Calculated properties

Al8Ge in I4/mmm, Zn substituting for Al (next to 11 Al and 1 Ge), 1 in 24 by DFT-r2SCAN -> average DOS within approximately ±0.4 eV of the Fermi level 0.405 states/eV per atom
W$_2$TiMoTe$_8$ in No. 187, neutral interstitial Te, periodic cell with 36 atoms by r2SCAN+rVV10 (remark: doubtful: the cells may differ in a second way, such as a distortion that only some of them made, so their differences needn't come from the stated change) -> average DOS within approximately ±0.4 eV of the Fermi level 0.216 states/eV per atom
CaAu$_7$ in No. 225, neutral Ca vacancy defect, periodic cell with 32 atoms by DFT-PBEsol -> average DOS within approximately ±0.4 eV of the Fermi level 0.350 states/eV per atom
Pd$_3$Ni$_3$GeSi$_2$ in No. 157, substitutional Co on the Si site, 1/6 substitution by PBEsol+SOC -> average DOS within approximately ±0.4 eV of the Fermi level 0.475 states/eV per atom, total magnetic moment per cell 3.14 μB, maximum atom-resolved spin moment 1.977 μB, largest orbital moment magnitude on any atom 0.105 μB
Ta$_3$Nb$_4$ in No. 139, substitutional Zr on the Ta site (site 1 of 2), 1/15 substitution by r2SCAN+SOC -> average DOS within approximately ±0.4 eV of the Fermi level 1.362 states/eV per atom
Cr$_3$GaN in No. 166, substitutional Si on the Ga site, 1/7 substitution by DFT-HSE06 -> average DOS within approximately ±0.4 eV of the Fermi level 0.580 states/eV per atom
ZrTi$_2$C$_3$ in No. 139 by DFT-r2SCAN -> average DOS within approximately ±0.4 eV of the Fermi level 0.139 states/eV per atom
ZrSn$_3$TeS$_7$ in No. 6 by DFT (LDA) -> average DOS within approximately ±0.4 eV of the Fermi level 0.146 states/eV per atom